DFT results

With HSE06, we obtain for Mn substituting for Ni in Ni2Zr2Ge3 (P21/m) (1 in 8) a mean density of states in a window of roughly ±0.4 eV centred on EF of 0.303 states/eV per atom.